First-principles data

Calculations on TaAu (P4/nmm, no. 129) (4/4 SL) with rMS-RPBEl yield a near-Fermi-level density of states (DOS, window half-width ≈ 0.4 eV) of 0.582 states/eV per atom.

Calculations on Ba₂Br₅ (Ibam, no. 72) with r²SCAN+SOC yield a near-Fermi-level density of states (DOS, window half-width ≈ 0.4 eV) of 0.202 states/eV per atom.

With mBEEF, we obtain for ordered Ta₀.₅Nb₀.₅V₅ (C2/m, no. 12) a near-Fermi-level density of states (DOS, window half-width ≈ 0.4 eV) of 1.586 states/eV per atom.

With HISS, we obtain for HfTi2V6Mn3 (Immm) (-3.6% biaxial strain in the (001) plane, other dimensions held) a near-Fermi-level density of states (DOS, window half-width ≈ 0.4 eV) of 0.554 states/eV per atom, a strain energy Es of 57.69 meV per atom and a ⟨σ∥⟩ (tension positive) of -20.53 GPa.

Calculations on TiMoCN (P31m, no. 157) (constrained to the HfMoCN lattice) with AM05 yield a near-Fermi-level density of states (DOS, window half-width ≈ 0.4 eV) of 0.487 states/eV per atom.

Calculations on Pd5Pb7 (I4mm) (on the lattice of Pd5Sn7) with HSE06 yield a near-Fermi-level density of states (DOS, window half-width ≈ 0.4 eV) of 0.349 states/eV per atom.

With r2SCAN, we obtain for VTaNbC₃ (P3̄m1, no. 164) (constrained to the TiTaNbC₃ lattice) a near-Fermi-level density of states (DOS, window half-width ≈ 0.4 eV) of 0.429 states/eV per atom.

With HISS, we obtain for HfTa₂V₃C₆ (P4/mmm, no. 123) a near-Fermi-level density of states (DOS, window half-width ≈ 0.4 eV) of 0.344 states/eV per atom.

Calculations on BaSr4Mg (P4/mmm) with mBEEF yield a near-Fermi-level density of states (DOS, window half-width ≈ 0.4 eV) of 1.176 states/eV per atom.

Calculations on W2SnMoS8 (P3m1) with rVV10 yield a near-Fermi-level density of states (DOS, window half-width ≈ 0.4 eV) of 0.086 states/eV per atom, a polycrystalline shear modulus in the Voigt-Reuss-Hill approximation of 22.23 GPa, an E_VRH of 58.69 GPa, an elastic stiffness coefficient c11 of 188.5 GPa, an elastic stiffness coefficient c12 of 55.66 GPa and an elastic stiffness coefficient c13 of 12.85 GPa.

With optB86b-vdW, we obtain for WZrC₂ (P6̄, no. 174) (constrained to the WTiC₂ lattice) a near-Fermi-level density of states (DOS, window half-width ≈ 0.4 eV) of 0.539 states/eV per atom.

With r2SCAN, we obtain for Sc₄Mn₅RuSn₂ (C2/m, no. 12) a near-Fermi-level density of states (DOS, window half-width ≈ 0.4 eV) of 0.725 states/eV per atom, a spin polarization ratio near the Fermi energy of -42.26 %, a highest Γ-point phonon frequency of the simulation cell of 240.8 cm-1, a largest atomic spin magnetic moment of 3.823 Bohr magnetons and a mixing energy relative to Sc₂Ru₃Sn and Sc₂Mn₃Sn in the P3̄m1 structure of -11.35 meV per atom.

With LDA, we obtain for MgPbGeO₄ (Pmc2₁, no. 26) (constrained to the CdPbGeO₄ lattice) a near-Fermi-level density of states (DOS, window half-width ≈ 0.4 eV) of 0.101 states/eV per atom.

Calculations on Pt4Ni3PdSi4 (I-42m) with PBEsol yield a near-Fermi-level density of states (DOS, window half-width ≈ 0.4 eV) of 0.179 states/eV per atom, a polycrystalline shear modulus in the Voigt-Reuss-Hill approximation of 68.37 GPa, an E_VRH of 186.5 GPa, a highest Γ-point phonon frequency of the simulation cell of 458.0 cm-1, a mixing energy relative to PtNiSi and PtPdSi in the P4/nmm structure of 12.02 meV per atom and a polycrystalline Poisson's ratio ν (Hill average) of 0.364.

Calculations on Co2Ni2AsP (Imma) with HSE03 (remark: doubtful: the average over energy may be far from the value at the Fermi level itself, and can even change the other way) yield a near-Fermi-level density of states (DOS, window half-width ≈ 0.4 eV) of 0.228 states/eV per atom.

With HSE06, we obtain for Sb₂GaP₃ (R3, no. 146) a near-Fermi-level density of states (DOS, window half-width ≈ 0.4 eV) of 0.279 states/eV per atom.

With LDA, we obtain for Nb₂RuZn (P4/mmm, no. 123) a near-Fermi-level density of states (DOS, window half-width ≈ 0.4 eV) of 0.754 states/eV per atom.

Calculations on ScMnCo4 (F-43m) with r2SCAN yield a near-Fermi-level density of states (DOS, window half-width ≈ 0.4 eV) of 0.801 states/eV per atom, a spin polarization ratio near the Fermi energy of -63.94 %, a highest Γ-point phonon frequency of the simulation cell of 364.4 cm-1 and a largest atomic spin magnetic moment of 3.866 Bohr magnetons.

Calculations on Pb₃Ge₁₁ (R3m, no. 160) (constrained to the Sn₃Ge₁₁ lattice) with AM05 yield a near-Fermi-level density of states (DOS, window half-width ≈ 0.4 eV) of 0.112 states/eV per atom.

With PBEsol, we obtain for ordered Sr₀.₅Ca₀.₅Mg (C2/m, no. 12) a near-Fermi-level density of states (DOS, window half-width ≈ 0.4 eV) of 0.857 states/eV per atom and a highest Γ-point phonon frequency of the simulation cell of 188.2 cm-1.

Calculations on CuMoO₄-III (P1̄, no. 2) ((010)-plane biaxial strain: -4.5%) with PBEsol+SOC (remark: not the ground state) yield a near-Fermi-level density of states (DOS, window half-width ≈ 0.4 eV) of 0.378 states/eV per atom, a largest atomic spin magnetic moment of 0.219 Bohr magnetons and a maximum on-site orbital magnetic moment (absolute value) of 0.022 Bohr magnetons.

Calculations on Nb₂Ru (P4/mmm, no. 123) with HSE06 yield a near-Fermi-level density of states (DOS, window half-width ≈ 0.4 eV) of 0.575 states/eV per atom and a highest Γ-point phonon frequency of the simulation cell of 277.4 cm-1.

Calculations on RbAgMg2Sb2 (P4mm) with HSE06 yield a near-Fermi-level density of states (DOS, window half-width ≈ 0.4 eV) of 0.116 states/eV per atom.

Calculations on Rh₅Co (P4/mmm, no. 123) (at p = 1.5 GPa) with LDA yield a near-Fermi-level density of states (DOS, window half-width ≈ 0.4 eV) of 1.478 states/eV per atom, a spin polarization ratio near the Fermi energy of -0.90 % and a largest atomic spin magnetic moment of 1.226 Bohr magnetons.